LaRh2Sb (R-3m) by r2SCAN meta-GGA -> nearest neighbours (Rh–Sb) 2.66 Å, nearest neighbours (La–Rh) 3.01 Å